non-crystalline In-Zn oxide of metal composition In:Zn = 5:1, In atom (with a share of the trapped electrons; neighbours O at 2.15, 2.31 and 2.47 Å; nearest metal In at 2.91 Å; 2.2 Å from the defect) at an O vacancy holding one H (charge -1; as H on metal; the missing O was bonded to 4 In; nearest metals In at 2.0 Å, In at 2.2 Å, In at 2.3 Å, In at 2.4 Å and Zn at 3.3 Å)
functional: HSE06 ΔSCF on r2SCAN geometries
remark: not checked against measurements; a learned potential made the glass; it may ionize in a larger cell; metals trap two of the electrons, and in HSE06 such forms are almost never as stable as charge +1; without the cell's charged background, about 0.2 eV higher per unit of positive charge
In 3d core-level shift (CLS) from the mean In binding energy in the pristine film: -0.35 eV